{"compound": "YRuSi2", "space_group": "P21/m", "method": "DFT (r2SCAN)", "ρλ along the worst axis [×10⁻¹⁶ Ω m²]": 29.0}
{"compound": "LaTc2C2", "space_group": "#70", "method": "DFT (r2SCAN)", "ρλ along the worst axis [×10⁻¹⁶ Ω m²]": 31.4}